Computed values

Crystal  Symmetry  Theory  Bulk modulus [GPa]
rhombohedral In5As2P3  R3m, rhombohedral  GFN1-xTB (tight binding)  61
monoclinic WLuMgCaO6  Cm, monoclinic  SevenNet-0 (machine-learned potential)  148
Hf2AlC  R-3m  PBEsol  139
tetragonal Mg4Rb2KCsP4  I4mm, tetragonal  HSE06  25
BaAgO2  Cmmm  MACE-MPA-0 (machine-learned potential)  65
tetragonal GaAsO4  I-4, tetragonal  PBEsol  24
monoclinic Ga3Zn3Sb2AsS3  Cm, monoclinic  PBEsol  62
cubic AgCu4Au  F-43m, cubic  HSE06  118
orthorhombic Bi2SnPd  Cmmm, orthorhombic  PBEsol  60
orthorhombic MoNb4N5  Amm2, orthorhombic  PBEsol  347
tetragonal Ga2ZrMg  P4/mmm, tetragonal  MACE-MPA-0 (machine-learned potential)  85
WRuAl2  I4/mmm  PBEsol  207
tetragonal NbBa2O4  I4/mmm, tetragonal  MACE-MPA-0 (machine-learned potential)  80
Sc2Cu2GeSn  P3m1  PBEsol  104
Zr2Pt2GaSb  I-42d  PBEsol  148
LaSi3Ge2  Imm2  PET-OMAD-S (machine-learned potential)  80